DFT results

Ni<sub>7</sub>GeO<sub>12</sub> in #5 by r2SCAN+DMFT at 600 K with no U on the anions, paramagnetic, at long wavelengths -> long-wave refractive index by DMFT 3.56
DyMnO<sub>3</sub> in #185 by PBEsol+DMFT at 600 K with no U on the anions, paramagnetic, at long wavelengths -> long-wave refractive index by DMFT 2.37
MgV<sub>3</sub>O<sub>7</sub> in #59, double counting: following, bands: r2scan, kelvin: 600, wavelength: 633 by r2SCAN+DMFT at 600 K with no U on the anions, paramagnetic, at long wavelengths -> long-wave refractive index by DMFT 2.14